HSE06-D3(BJ)//r2SCAN+rVV10 predicts that the etch step (*Si)2(*SiH)Si(OH) + HBr(g) → (*Si)2(*SiH)SiBr + H2O(g) (HBr replacing OH) on half-OH, half-H terminated Si(100)-(2×1) surface (one of each per dimer, every OH on the same side of the row) (in-plane supercell area: 1.18 nm2) (remark: r2SCAN+rVV10 missed its lab check on barriers; a higher saddle may lie on the way; the saddle covers only a later part of the step) has a barrier height measured from the initial state of the reaction path of 0.47 eV, a transition-state energy relative to the separated reactants of -0.10 eV and an overall barrier including desorption (largest rise from any state to a later one) of 0.47 eV. rev-vdW-DF2//r2SCAN+rVV10 predicts that the etch step (*CH2)2(*O)SiF + H2O(g) → (*CH2)(*O)SiF(OH) + *CH3 (H2O breaking the Si-C back bond; CH2 in place of two of the site's O neighbours) on hydroxylated low-cristobalite SiO2(101) with 4.9 non-geminal silanols per nm² (in-plane supercell area: 1.63 nm2) (remark: r2SCAN+rVV10 missed its lab check on barriers) has an activation energy from the adsorbed state of 2.21 eV, a transition-state energy relative to the separated reactants of 1.65 eV and a transition-state energy relative to the final state, E_TS − E_FS of 2.06 eV.